{"compound": "aqueous AlCl2(H2O)-PH2 + H3PO4 reaction (Al–P cleavage, AlP cluster model)", "system": "microsolvated by 3 extra waters, 1 mol/L etchant, metal binds the entering ligand first", "method": "ωB97M-V/SMD//B3LYP-D4", "remark": "this method missed its lab check; no saddle was found, so a constrained structure stands in for it; in ωB97M-V/SMD it lies below a neighboring minimum, so is no barrier from that side; includes the metal's uptake of water; the metal may hold too few waters", "G(TS4) − G(separated reactants) for Al-P cleavage at 25 °C [kJ mol⁻¹]": -101.4}
{"compound": "hydrated F⁻ cleaving the Si-Si bond of SiH3-SiH3, a cluster model of silicon", "system": "plus 6 explicit H2O, etchant conc. 1 M, proceeding associatively", "method": "r²SCAN-D4/SMD//B3LYP-D4", "remark": "this method missed its lab check; in ωB97M-V/SMD it lies below a neighboring minimum, so is no barrier from that side", "ΔG(isolated reactants → H-transfer TS4) at 25 °C [kJ mol⁻¹]": 77.0}
{"compound": "aqueous cleavage of the Si-O bond of SiF-O at a corner of the prism Si6O9, on the edge between its two triangles, whose other corners bear H (a cluster model of SiO2) by acid hydrolysis with H3O⁺", "system": "plus 3 explicit H2O, etchant conc. 1 M, proceeding associatively", "method": "ωB97M-V/SMD//B3LYP-D4", "remark": "this method missed its lab check; a structure keeps a stray imaginary mode; probably too high, as the hydronium must stay beside the bond", "G(TS4) − G(separated reactants) for Si-O cleavage at 25 °C [kJ mol⁻¹]": 101.9}
{"compound": "aqueous-phase Si–O bond cleavage of Si(NH2)2(OH)–OSiH3 (silicon oxynitride cluster) by HF alongside H3PO4", "system": "associative mechanism, 3 additional explicit waters, preformed etchant complex at 1 mol/L", "method": "LC-ωPBE-D3(BJ)/SMD//B3LYP-D4", "remark": "this method missed its lab check; in ωB97M-V/SMD it lies below a neighboring minimum, so is no barrier from that side", "ΔG(isolated reactants → H-transfer TS4) at 25 °C [kJ mol⁻¹]": -79.7, "G_rel (TS5, H transfer, 25 °C, zero at separated reactants) [kJ mol⁻¹]": -74.1}
{"compound": "aqueous SiF3-OSi(OH)F2 + HF + H3O⁺ reaction (Si–O cleavage, SiO2 cluster model)", "system": "associative mechanism, 3 additional explicit waters, preformed etchant complex at 1 mol/L", "method": "PBE0-D3(BJ)/SMD//B3LYP-D4", "remark": "this method missed its lab check", "G(TS4) − G(separated reactants) for Si-O cleavage at 25 °C [kJ mol⁻¹]": 42.5}
{"compound": "the aqueous cleavage of the Si-O bond of Si(OH)2F-OH by water", "system": "3 further explicit waters, in pure water, associative path", "method": "ωB97M-V/C-PCM//B3LYP-D4", "remark": "this method missed its lab check", "G(TS4) − G(separated reactants) for Si-O cleavage at 25 °C [kJ mol⁻¹]": 37.0, "G_rel of the product complex (25 °C, reference: infinitely separated reactants) [kJ mol⁻¹]": 7.2}
{"compound": "the aqueous cleavage of the Si-N bond of Si(NH2)2(OH)-NHSiH3 (a cluster model of silicon nitride) by water (helped by H2SO4)", "system": "3 further explicit waters, etchant at 1 mol/L, its parts already together, associative path", "method": "ωB97M-V/SMD//B3LYP-D4", "remark": "this method missed its lab check", "ΔG(isolated reactants → H-transfer TS4) at 25 °C [kJ mol⁻¹]": -54.1, "Gibbs free energy change from the separated reactants to the fourth intermediate (an adduct) at 25 °C [kJ mol⁻¹]": -57.5}
{"compound": "hydrolytic Si–N scission mediated by aqueous H3PO4 in a Si(NH2)3-NHSiH3 cluster representing silicon nitride", "system": "plus 3 explicit H2O, etchant conc. 1 M, proceeding associatively", "method": "LC-ωPBE-D3(BJ)/SMD//B3LYP-D4", "remark": "this method missed its lab check", "ΔG(isolated reactants → H-transfer TS4) at 25 °C [kJ mol⁻¹]": -40.6, "Gibbs free energy change from the separated reactants to the fourth intermediate (an adduct) at 25 °C [kJ mol⁻¹]": -51.0, "Gibbs free energy at 25 °C of the fifth transition structure (breaking Si–N bond) referenced to the infinitely separated reactants [kJ mol⁻¹]": -33.0}
{"compound": "the aqueous oxidation of the Cd-Te bond of Cd(OH)(H2O)2-TeH (a cluster model of CdTe) by H2O2", "system": "3 further explicit waters, etchant at 1 mol/L, multistep oxidation", "method": "ωB97M-V/SMD//B3LYP-D4", "remark": "this method missed its lab check; a structure keeps a stray imaginary mode; includes the metal's uptake of water; the metal may hold too few waters", "Gibbs energy of the fourth transition state relative to the separated reactants (Te-O forms and 2 H transfers, 25 °C) [kJ/mol]": -156.2, "Gibbs energy of the fourth intermediate relative to the separated reactants (with the bond whole and a new group other than water on the metal after the oxidant has split, 25 °C) [kJ/mol]": -171.2, "G_rel (TS5, H transfer, 25 °C, zero at separated reactants) [kJ mol⁻¹]": -170.2, "Gibbs energy of the fifth intermediate relative to the separated reactants (with the bond whole and a new group other than water on the metal after the oxidant has split, 25 °C) [kJ/mol]": -183.6, "Gibbs energy of the sixth transition state relative to the separated reactants (2 H transfers, 25 °C) [kJ/mol]": -165.5, "Gibbs energy of the sixth intermediate relative to the separated reactants (with the bond whole and a new group other than water on the metal after the oxidant has split, 25 °C) [kJ/mol]": -182.2}
{"compound": "the aqueous cleavage of the Si-N bond of Si(NH2)(OH)2-NHSiH3 (a cluster model of silicon nitride) by water (helped by NH3)", "system": "3 further explicit waters, etchant at 1 mol/L, associative path", "method": "PBE0-D3(BJ)/SMD//B3LYP-D4", "remark": "this method missed its lab check", "ΔG(isolated reactants → H-transfer TS4) at 25 °C [kJ mol⁻¹]": 31.5, "Gibbs free energy change from the separated reactants to the fourth intermediate (an adduct) at 25 °C [kJ mol⁻¹]": 19.2, "G_rel of the product complex (25 °C, reference: infinitely separated reactants) [kJ mol⁻¹]": -13.8}
{"compound": "aqueous Si-N acid hydrolysis of SiF3-NHSi(NH2)3 (SiN cluster model) with H3O⁺", "system": "plus 3 explicit H2O, etchant conc. 1 M, proceeding associatively", "method": "PBE0-D3(BJ)/SMD//B3LYP-D4", "remark": "this method missed its lab check", "G(TS4) − G(separated reactants) for Si-N cleavage at 25 °C [kJ mol⁻¹]": -28.6, "G_rel of the product complex (25 °C, reference: infinitely separated reactants) [kJ mol⁻¹]": -65.5}
{"compound": "breaking of the Si–O bond by an aqueous H2PO4⁻ ion in a Si(NH2)3-OSiH3 cluster representing silicon oxynitride", "system": "plus 3 explicit H2O, etchant conc. 1 M, proceeding associatively", "method": "r²SCAN-D4/SMD//B3LYP-D4", "remark": "this method missed its lab check", "Gibbs free energy of TS4 (Si–O bond formation) relative to the separated reactants at 25 °C [kJ mol⁻¹]": 13.5, "Gibbs free energy change from the separated reactants to the fourth intermediate (an adduct) at 25 °C [kJ mol⁻¹]": -83.6, "G_rel (TS5, H transfer, 25 °C, zero at separated reactants) [kJ mol⁻¹]": -12.3, "Gibbs free energy at 25 °C of adduct intermediate Int5 referenced to the infinitely separated reactants [kJ mol⁻¹]": -40.4, "Gibbs energy of the sixth transition state relative to the separated reactants (Si-O breaks and H transfer, 25 °C) [kJ/mol]": 12.7, "G_rel of the product complex (25 °C, reference: infinitely separated reactants) [kJ mol⁻¹]": -48.9}
{"compound": "aqueous SiF3-OSi(OH)3 + H3PO4 reaction (Si–O cleavage, SiO2 cluster model)", "system": "plus 6 explicit H2O, etchant conc. 1 M, proceeding associatively", "method": "r²SCAN-D4/SMD//B3LYP-D4", "remark": "this method missed its lab check", "Gibbs free energy of TS4 (Si–O cleavage and H transfer) relative to the separated reactants at 25 °C [kJ mol⁻¹]": 33.5, "G_rel of the product complex (25 °C, reference: infinitely separated reactants) [kJ mol⁻¹]": 11.3}
{"compound": "aqueous HF scission of the Si-O bond of Si(OH)2-O within the cyclic cluster Si(OH)2O(SiH2O)3, a SiO2 model", "system": "plus 3 explicit H2O, etchant conc. 1 M, proceeding associatively", "method": "ωB97M-V/C-PCM//B3LYP-D4", "remark": "this method missed its lab check", "G(TS4) − G(separated reactants) for Si-O cleavage at 25 °C [kJ mol⁻¹]": 45.3}
{"compound": "attack of H2O2 on the oxidized zirconium nitride surface model Zr(OH)3-NHZr(OH)3 in water that cleaves Zr–N and leaves O–O intact", "system": "microsolvated by 3 extra waters, 1 mol/L etchant, metal binds the entering ligand first", "method": "ωB97M-V/SMD//B3LYP-D4", "remark": "this method missed its lab check; includes the metal's uptake of water; the metal may hold too few waters; forms with a further bridge, which can be much lower, were left out", "Gibbs free energy of TS4 (Zr–N cleavage and H transfer) relative to the separated reactants at 25 °C [kJ mol⁻¹]": -118.0, "G_rel of the product complex (25 °C, reference: infinitely separated reactants) [kJ mol⁻¹]": -219.7}
{"compound": "oxidative attack of aqueous HO2⁻ on the Ga–As bond of the Ga(OH)2(H2O)–AsH2 cluster model of GaAs", "system": "3 more waters included explicitly, 1 mol dm⁻³ etchant, oxidation proceeds stepwise", "method": "ωB97M-V/C-PCM//B3LYP-D4", "remark": "this method missed its lab check; includes the metal's uptake of water; the metal may hold too few waters", "G(TS4) − G(separated reactants), Ga-As breaks, 2 H transfers, 25 °C [kJ mol⁻¹]": -253.5}